Simulation summary

W4C3 (I4/mmm), neutral W vacancy (4-fold site), 35-atom cell, C-rich by GGA-PBEsol → E_form 1.71 eV
Ta6RhPt5 (Immm) by HSE → near-Fermi-level density of states (DOS, window half-width ≈ 0.4 eV) 0.432 states/eV per atom
Y2Co3Ge (P63/mmc), neutral Co-on-Ge antisite defect, calculated in a cell of 36 atoms by HSE → near-Fermi-level density of states (DOS, window half-width ≈ 0.4 eV) 0.339 states/eV per atom, spin polarization near the Fermi level -3.43 %, total spin moment per cell 26.24 μB, highest spin moment of any atom 2.041 μB
PtGaAl4 (I41/amd), (110) face, t_film = 8.4 Å by r²SCAN → vacuum work function 4.57 eV